Computed values

- CoSn2 (101)/SiC (110) (F-43m): r2SCAN+rVV10 with HSE06 band edges (remark: this method failed a lab check: a barrier's change between two metals on one substrate) n-type barrier height 0.515 eV, p-type barrier height 1.71 eV
- C49-TiSi2 on Ge(001): r2SCAN with HSE06 band edges n-type barrier height 0.421 eV, p-type barrier height 0.232 eV
- Pm-3m FeCo(110) on R-3m RbLuS2(0001), fit 2: r2SCAN+rVV10 with HSE06 band edges (remark: this method failed a lab check: a barrier's change between two metals on one substrate) n-type barrier height 3.02 eV, p-type barrier height 0.214 eV
- Al/SiGe (001): r2SCAN with HSE06 band edges (remark: this method failed a lab check: a barrier's change between two nitrides or other such compounds on Si or Ge) n-type barrier height 0.726 eV, p-type barrier height 0.308 eV
- TaSi2 (0001)/RbH (100): r2SCAN+rVV10 with HSE06 band edges (remark: this method failed a lab check: a barrier's change between two metals on one substrate) n-type barrier height 0.573 eV, p-type barrier height 3.33 eV
- Pd (111)/ε-GaSe (0001), fit 2: r2SCAN+rVV10 with HSE06 band edges (remark: this method failed a lab check: a barrier's change between two metals on one substrate) n-type barrier height 0.925 eV, p-type barrier height 0.856 eV
- W5Si3 (110)/Ag2BaSnS4 (001): r2SCAN+rVV10 with HSE06 band edges (remark: this method failed a lab check: a barrier's change between two metals on one substrate) n-type barrier height 1.02 eV, p-type barrier height 0.299 eV
- NiSi on GaSb(001): r2SCAN with HSE06 band edges (remark: this method failed a lab check: a barrier's change between two contacts on one III–V crystal; this method failed a lab check: a barrier's change between two nitrides or other such compounds on Si or Ge) n-type barrier height 0.455 eV, p-type barrier height 0.0821 eV
- MoP2 (010)/Ca4Sb2O (001): r2SCAN+rVV10 with HSE06 band edges (remark: this method failed a lab check: a barrier's change between two metals on one substrate) n-type barrier height 1.04 eV, p-type barrier height 0.327 eV
- TiN (100)/ZrSiO4 (110): r2SCAN+rVV10 with HSE06 band edges (remark: this method failed a lab check: a barrier's change between two metals on one substrate) n-type barrier height 1.26 eV, p-type barrier height 5.23 eV
- Fm-3m Ag(111) on Fddd BaAu2P4(111): r2SCAN+rVV10 with HSE06 band edges (remark: this method failed a lab check: a barrier's change between two metals on one substrate) n-type barrier height 0.448 eV, p-type barrier height 0.318 eV
- YNi2 (110)/HfS3 (001): r2SCAN+rVV10 with HSE06 band edges (remark: this method failed a lab check: a barrier's change between two metals on one substrate) n-type barrier height 0.387 eV, p-type barrier height 1.55 eV
- Pnma Ni2Si(101) on P42/mnm NiF2(110): r2SCAN+rVV10 with HSE06 band edges (remark: this method failed a lab check: a barrier's change between two metals on one substrate) n-type barrier height 2.46 eV, p-type barrier height 3.53 eV
- TiN (100)/LuNiSb (110): r2SCAN+rVV10 with HSE06 band edges (remark: this method failed a lab check: a barrier's change between two metals on one substrate) n-type barrier height 0.413 eV, p-type barrier height -0.0687 eV
- Ga (010)/YVO4 (110) interface: r2SCAN+rVV10 with HSE06 band edges n-type barrier height 0.351 eV
- Pm-3m LaCd(110) on F-43m CdTe(110): r2SCAN+rVV10 with HSE06 band edges (remark: this method failed a lab check: a barrier's change between two metals on one substrate) n-type barrier height 0.0919 eV, p-type barrier height 1.20 eV
- NiTe2 (0001)/Ge (111): r2SCAN+rVV10 with HSE06 band edges (remark: this method failed a lab check: a barrier's change between two metals on one substrate) n-type barrier height 0.473 eV, p-type barrier height 0.198 eV
- monoclinic MoTe2 (001)/Si2N2O (110): r2SCAN+rVV10 with HSE06 band edges (remark: this method failed a lab check: a barrier's change between two metals on one substrate) n-type barrier height 4.35 eV, p-type barrier height 2.30 eV
- monolayer MoSe2 on Os(0001): r2SCAN+rVV10 with HSE06 band edges (remark: this method failed a lab check: a barrier's change between two contacts, against spectra) n-type barrier height 0.840 eV, p-type barrier height 0.965 eV
- Im-3m Mo(100) on P4/nmm SrTiN2(001): r2SCAN+rVV10 with HSE06 band edges (remark: this method failed a lab check: a barrier's change between two metals on one substrate) n-type barrier height 0.0479 eV, p-type barrier height 1.87 eV
- Ir (111)/BaWO4 (101) interface: r2SCAN+rVV10 with HSE06 band edges n-type barrier height 3.20 eV
- Y2C (0001)/InGaSb2 (112) [zincblende (110)]: r2SCAN+rVV10 with HSE06 band edges (remark: this method failed a lab check: a barrier's change between two metals on one substrate) n-type barrier height -0.0433 eV, p-type barrier height 0.156 eV
- ZrNi3 (10-11)/Th3N4 (0001): r2SCAN+rVV10 with HSE06 band edges (remark: this method failed a lab check: a barrier's change between two metals on one substrate) n-type barrier height 0.573 eV, p-type barrier height 1.66 eV
- HoAs (100)/ThCl4 (001): r2SCAN+rVV10 with HSE06 band edges (remark: this method failed a lab check: a barrier's change between two metals on one substrate; 4f levels left out) n-type barrier height 1.02 eV, p-type barrier height 4.06 eV